Calculated properties

Calculations on Ag2MgSnS4 (space group I-4) with r2SCAN yield a bulk modulus of 57 GPa.
Calculations on Ga$_{3}$Sr$_{2}$Ge (space group Pmm2) with r2SCAN yield a bulk modulus of 51 GPa.
With r2SCAN+rVV10, we obtain for Cs2PdAs2 (space group Cmcm) a bulk modulus of 23 GPa.
Calculations on Mn$_{2}$N (space group C2/m) with r2SCAN yield a bulk modulus of 107 GPa.
Calculations on Sn$_{2}$PtSr$_{2}$ (space group C2/m) with r2SCAN yield a bulk modulus of 51 GPa.
With r2SCAN, we obtain for Ag$_{2}$Mg$_{6}$La (space group P4/mmm) a bulk modulus of 48 GPa.
With r2SCAN, we obtain for NdFe4Sb12 (space group Im-3) a bulk modulus of 76 GPa.
Calculations on Sc$_{4}$AsS$_{3}$ (space group I4/mmm) with r2SCAN yield a bulk modulus of 101 GPa.
Calculations on Sc4Co2In5 (space group P2/m) with r2SCAN yield a bulk modulus of 76 GPa.
With r2SCAN+rVV10, we obtain for MnN4H8Cl2 (space group C2/m) a bulk modulus of 29 GPa.
With r2SCAN, we obtain for AlCu$_{7}$La$_{2}$ (space group P$\bar{4}$m2) a bulk modulus of 92 GPa.
Calculations on RuGaO$_{4}$ (space group P2$_{1}$/c) with r2SCAN yield a bulk modulus of 225 GPa.
With r2SCAN, we obtain for Sc$_{3}$As$_{2}$Te (space group I4/mmm) a bulk modulus of 82 GPa.
With r2SCAN, we obtain for Ac$_{2}$PH$_{2}$Cl (space group P$\bar{3}$m1) a bulk modulus of 56 GPa.
With r2SCAN, we obtain for SrNb4O6 (space group P4/mmm) a bulk modulus of 203 GPa.
Calculations on ScMgRhPt (space group F-43m) with r2SCAN yield a bulk modulus of 143 GPa.